First-principles data

formula; symmetry; case; functional; remark; result
LaMo2N6Y; Pm; -1.2% uniaxial strain along [001]; r2SCAN meta-GGA; -; "d_max from Y to its first coordination shell 2.443 Å; average Poisson strain 0.340 %"
CdIn6Y3Zn2; C2/m; -1% uniaxial strain along [010]; r2SCAN meta-GGA; -; "d_max from Y to its first coordination shell 3.229 Å; average Poisson strain 0.216 %"
monoclinic O3Y2; -; +1.5% uniaxial strain along [100]; HSE06 hybrid DFT; -; "d_max from Y to its first coordination shell 2.754 Å; average Poisson strain -0.414 %"
YAlO3; Pnma; -; r2SCAN meta-GGA; -; d_max from Y to its first coordination shell 2.582 Å
Y2Ir2Cu; Immm; -1.5% uniaxial strain along [010]; r2SCAN meta-GGA; -; "d_max from Y to its first coordination shell 3.581 Å; average Poisson strain 0.575 %"
B2NiY; Amm2; +0.75% uniaxial strain along [100]; r2SCAN meta-GGA; -; "d_max from Y to its first coordination shell 3.144 Å; average Poisson strain -0.124 %"
InN4ScY2; Pmm2; -1.2% uniaxial strain along [001]; r2SCAN meta-GGA; -; "d_max from Y to its first coordination shell 2.444 Å; average Poisson strain 0.264 %"
Ge3Y; Cmcm; -1% uniaxial strain along [010]; r2SCAN meta-GGA; -; "d_max from Y to its first coordination shell 3.243 Å; average Poisson strain 0.235 %"
InN6Y5; P2/m; +1.6% biaxial strain in the (010) plane; HSE06 hybrid DFT; -; "d_max from Y to its first coordination shell 2.493 Å; out-of-plane strain normal to (010) -0.795 %"
Pb2Y; Cmcm; +1.5% biaxial strain in the (100) plane; r2SCAN meta-GGA; -; d_max from Y to its first coordination shell 4.038 Å
K2YBiS4; P2/m; +2.25% uniaxial strain along [100]; HSE06 hybrid DFT; -; "d_max from Y to its first coordination shell 2.790 Å; average Poisson strain -0.557 %"
YScAg4; C2/m; +1.5% biaxial strain in the (010) plane; r2SCAN meta-GGA; -; "d_max from Y to its first coordination shell 3.056 Å; out-of-plane strain normal to (010) -1.805 %"
MoO3Y; Pnma; +1.2% uniaxial strain along [001]; HSE06 hybrid DFT; not the ground state; "d_max from Y to its first coordination shell 2.808 Å; average Poisson strain -0.424 %"
C4CaY; Cmmm; +1% uniaxial strain along [001]; r2SCAN meta-GGA; -; "d_max from Y to its first coordination shell 2.741 Å; average Poisson strain -0.118 %"
M'-YTaO4; P2/c; -1% biaxial strain in the (100) plane; r2SCAN meta-GGA; -; "d_max from Y to its first coordination shell 2.494 Å; out-of-plane strain normal to (100) 0.665 %"
BS3Y; C2/m; +1.5% biaxial strain in the (001) plane; HSE06 hybrid DFT; -; "d_max from Y to its first coordination shell 3.027 Å; out-of-plane strain normal to (001) -1.413 %"
Al3GaN5Y; Imm2; +0.5% biaxial strain in the (100) plane; r2SCAN meta-GGA; -; "d_max from Y to its first coordination shell 2.210 Å; out-of-plane strain normal to (100) -0.274 %"
Na2AcYS4; P2/m; at 6 GPa; HSE06 hybrid DFT; -; "d_max from Y to its first coordination shell 2.748 Å; change in cell volume -10.93 %"
In2RhY; Cmcm; -; r2SCAN meta-GGA; -; d_max from Y to its first coordination shell 3.444 Å
BrTeY; Pmmn; -; HSE06+D3; -; d_max from Y to its first coordination shell 3.074 Å
SSe2Y2; Immm; +3% biaxial strain in the (100) plane; r2SCAN meta-GGA; -; "d_max from Y to its first coordination shell 2.945 Å; out-of-plane strain normal to (100) -0.938 %"